1. CsRbMgCdP₂ (Pmm2): MS-PBEl energy of mixing from CsRbMg2P2 and CsRbCd2P2 in the P4mm structure -8.869 meV/atom